DFT results

formula; symmetry; method; result
Cd4ZnO5; I4; r2SCAN meta-GGA; "elastic stiffness C11 228 GPa; elastic stiffness C12 122 GPa; elastic stiffness C13 113 GPa; elastic stiffness C33 173 GPa; elastic stiffness C44 55.9 GPa; elastic stiffness C66 59.2 GPa"
intermetallic Zr2ZnAl; P4/mmm; r2SCAN meta-GGA; "main component V_zz of the EFG tensor at Zr 3.00 ×10²¹ V/m²; zirconium electric field gradient (EFG) asymmetry parameter 0.07; unsigned quadrupole coupling constant (QCC) of Zr 12.8 MHz; highest zero-field quadrupole resonance frequency of the Zr nuclei 3.83 MHz; main component V_zz of the EFG tensor at Zn -3.86 ×10²¹ V/m²; zinc electric field gradient (EFG) asymmetry parameter 0.00"
BaAsF; Cmcm; r²SCAN+rVV10; K_0 50 GPa
intermetallic CuGa; P6/mmm; r2SCAN meta-GGA; enthalpy of formation -0.09 eV atom⁻¹